At the optB86b-vdW level, the (1 1 0) surface plane of PtRh₅ (P4/mmm) (slab thickness = 7.6 Å) shows a vacuum work function of 5.46 eV.
According to DFT (LDA), the (112̄0) surface plane of B₄CaNb (P6/mmm) (slab thickness = 7.7 Å) has a vacuum work function of 3.48 eV.
According to mBEEF, the (10-10) surface of IrAl6Si2 (P-62m) (17.3 Å film) has a vacuum work function of 3.94 eV.
At the DFT-PBEsol level, the (10-10) surface of Sc3IrRh2Sn3 (P-62m) (12.8 Å film) shows a vacuum work function of 4.10 eV.